We ran TASK on r2SCAN geometries on crystalline InGaZnO4 (R3m) at a substitutional Pb doping level of 1.4×10²¹/cm³ (In-site fraction 11.1%) (gallium and zinc occupying different crystal layers, neutral dopant superlattice, r2SCAN cell parameters of the undoped host, SOC excluded) (remark: not checked against measurements) and found that its computed mean energy of the in-gap dopant band (majority spin, VBM = 0) is 1.51 eV, its computed energy of the in-gap impurity band bottom in the majority-spin channel with respect to the valence band edge is 1.26 eV, its computed upper edge of the majority-spin impurity band in the gap, measured from the valence band maximum is 1.57 eV, its electron filling of the in-gap majority-spin dopant band is 100 %, its Pb contribution to the majority-spin impurity band in the band gap is 36 % and its combined contribution of the sites adjacent to the Pb dopant to the spin-majority defect band in the gap is 53 %.